First-principles data

compound  space group  system  functional  remark  result  experimental value
LaNbO4  P2/c  (010) surface, 11.3 Å film  HSE  -  mean distance to the nearest neighbour 1.942 Å; distance between the film's outermost nuclei 10.48 Å; shortest distance between two atoms 1.808 Å  -
SrGe2  R-3m  -  HSE  -  computed band gap 0.00 eV  -
ZrBrCl  R3m  sheet, 1 layer  LDA  doubtful  electron affinity 3.37 eV  -
Ir3NbY2  P6_3/mmc, hexagonal  scandium replacing niobium (Sc(Nb)), 1 in every 6 substituted  GGA-PBEsol  -  density of states within about 0.4 eV of the Fermi level 0.647 states/eV per atom  -
beta-AgI  P63mc  -  GGA-PBEsol  doubtful  static dielectric constant 7.0  static permittivity = 7 (β, wurtzite)
SnRh4Mg2Ge  P4/mmm, tetragonal  neutral germanium on the magnesium site (Ge(Mg)) (14-fold site), 32-atom host supercell  r²SCAN  -  mean outward shift of the defect site's first shell of neighbours -0.035 Å; largest shift of a host atom 0.131 Å  -
CuRh5  C2/m, monoclinic  -  r2SCAN+D3(BJ)-ATM  -  density of states within about 0.2 eV of the Fermi level 1.503 states/eV per atom  -
ZrPdAs2  P4/nmm, tetragonal  -  r²SCAN  -  lattice constant a 3.879 Å; lattice constant c 9.376 Å; density 8.180 g/cm³; mean distance to the nearest neighbour 2.697 Å; shortest distance between two atoms 2.589 Å  -
GaCo2Cr  Fm-3m, cubic  -  LDA  -  density of states within about 0.4 eV of the Fermi level 1.073 states/eV per atom; spin polarisation near the Fermi level 72.66 %; largest spin moment on one atom 1.468 μB  -
Cu2NiPd  R-3m, rhombohedral  (10-10)-oriented surface, 6.0-Å-thick slab  HISS  -  net magnetic moment 0.27 μB per atom  -
GaZn3Y4  R-3m, rhombohedral  -  SevenNet-0 (machine-learned potential)  -  shear modulus (Hill average) 19.84 GPa; Young's modulus (Hill average) 53.83 GPa; elastic constant C11 89.47 GPa; elastic constant C12 49.69 GPa; elastic constant C13 48.60 GPa; elastic constant C33 89.90 GPa  -
Zn4Th  I4/mmm, tetragonal  -  HSEsol  -  density of states within about 0.2 eV of the Fermi level 0.375 states/eV per atom  -
Pd2ZrSi2  Cmc2_1, orthorhombic  (010)-oriented surface, 11.2-Å-thick slab  GAM  doubtful: it includes the strain energy of another functional's geometry  surface energy 1.68 J/m²  -
Sc2YN3  Pmmn, orthorhombic  hafnium replacing scandium (Hf(Sc)) (site 1 of 2), 1 in every 8 substituted  HSE  doubtful: it includes the strain energy of another functional's geometry  substitution energy -0.40 eV  -
TiTa4C5  Immm, orthorhombic  (010)-oriented surface, 8.8-Å-thick slab  r²SCAN  -  computed band gap 0.00 eV  -
InLa2Si2  P4/mbm, tetragonal  neutral lanthanum on the indium site (La(In)), 30-atom host supercell  r²SCAN  -  density of states within about 0.4 eV of the Fermi level 0.482 states/eV per atom  -
B27-titanium monoboride  -  gallium replacing boron (Ga(B)), doped with 25% gallium  LDA  -  density of states within about 0.4 eV of the Fermi level 0.605 states/eV per atom  -
V2Pt  Fmmm  (001) surface, 17.6 Å film  optB88-vdW  -  computed band gap 0.00 eV  -
In2PtRhBa  P4/nmm, tetragonal  (100)-oriented surface, 9.3-Å-thick slab  GGA-PBEsol  -  density of states within about 0.2 eV of the Fermi level 0.459 states/eV per atom  -
PdSnSe2  -  (11-20) film, about 8 Å thick (on the ordered crystal's own axes), with Ge for the outermost Sn  GGA-PBEsol  -  work function 4.76 eV  -
Al5GaP5As  Pm, monoclinic  tellurium replacing phosphorus (Te(P)) (site 1 of 5), 1 in every 10 substituted  SOGGA11  -  substitution energy 1.20 eV  -
Al4NiPtRu2  R-3m, rhombohedral  neutral nickel on the aluminum site (Ni(Al)) (next to 6 Al, 1 Ni, 3 Pt and 4 Ru), pure-element reservoirs, 32-atom supercell  GGA-PBEsol  -  formation energy 1.49 eV  -
Ca2SbAt  R-3m, rhombohedral  neutral interstitial helium (He(i)), 28-atom host supercell  mBEEF  -  computed widest gap near the Fermi level 1.776 eV; computed gap between filled and empty levels 1.776 eV  -
strontium zirconium oxide (SrZrO3)  C2/c, monoclinic  (001)-oriented surface, 11.1-Å-thick slab  r²SCAN  -  ionization potential 5.40 eV  -
Pt5Se8Te2  P3m1  -  rVV10  -  density of states within about 0.4 eV of the Fermi level 0.352 states/eV per atom  -
SnTl2Te5  Fmmm, orthorhombic  antimony replacing tellurium (Sb(Te)) (4-fold site), 1 in every 20 substituted  GGA-PBEsol  -  substitution energy 0.15 eV  -
Pb3Au  I-42m, tetragonal  (100)-oriented surface, 9.0-Å-thick slab  LDA  doubtful: it includes the strain energy of another functional's geometry  surface energy 0.67 J/m²  -
CuRb2Cs3Sb2  R-3m, rhombohedral  neutral cesium monovacancy (V(Cs)) (next to 4 Cs, 3 Cu, 4 Rb and 3 Sb), 32-atom host supercell  r2SCAN+rVV10  -  net spin moment of the cell 1 μB; largest spin moment on one atom 0.050 μB  -
Hg4MgSeTe4  Imm2, orthorhombic  neutral selenium on the mercury site (Se(Hg)) (site 1 of 4), 30-atom host supercell  HSE  -  computed widest gap near the Fermi level 0.952 eV; computed gap between filled and empty levels 0.952 eV  -
SrNi2Si2  I4/mmm  (101) surface, 7.5 Å film  LDA  -  work function 4.10 eV  -
ZnNi4  I4/m, tetragonal  -  r²SCAN  -  formation energy -0.08 eV per atom  -
Sc4AuZnGa2  R-3m  Cu substituting for Zn, 1 in 4  PET-OMat-S (machine-learned potential)  -  substitution energy 0.20 eV  -